Simulation summary

With r²SCAN+rVV10//rev-vdW-DF2, we obtain for the reaction CH3CH(CH3)O* → CH3C(CH3)O* + H* on W(110) (remark: the same calculation in rev-vdW-DF2 missed its lab check) an ETS − EIS, with the adsorbed reactant as initial state of 0.82 eV. With r²SCAN molecular dynamics, we obtain for one impact of a neutral 6.8 eV Xe atom on bare (111) face of Pt (incident angle 45° (0° = normal), undeflected path 0.92 Å from one Pt and 1.05 Å from a second, both in the top layer, sample at 0 K, depths referenced to the topmost host atom, negative outward) (remark: one trajectory, not a mean) a total kinetic energy of the slab atoms after 1.3 fs of 0.00 eV, a total kinetic energy of the slab atoms after 24 fs of 0.00 eV, a total kinetic energy of the slab atoms after 44.4 fs of 0.00 eV, a total kinetic energy of the slab atoms after 64.9 fs of 0.00 eV, a total kinetic energy of the slab atoms after 85.6 fs of 0.01 eV and a total kinetic energy of the slab atoms after 107.4 fs of 0.11 eV. With a collision-limit estimate on CCSD(T)//PBE0-D3(BJ), we obtain for the gas-phase reaction Zr(iPr)Cl3 → ZrCl3 + iPr (remark: not checked against measurements) an upper-bound log10 k(p→∞) at 200 °C, with k in s⁻¹ of -10.3, an upper-bound log10 k(p→∞) at 300 °C, with k in s⁻¹ of -5.2 and an upper-bound log10 k(p→∞) at 400 °C, with k in s⁻¹ of -1.6. With CCSD(T)//ωB97X-D3(BJ), we obtain for gaseous MoCl4 (name: molybdenum tetrachloride) (remark: not checked against measurements) an IE_v of 8.89 eV, an adiabatic ionisation energy of 8.79 eV, a vertical first electron affinity of 1.95 eV, an EA (adiabatic) of 2.83 eV and a vertical photodetachment energy of the anion of 3.41 eV.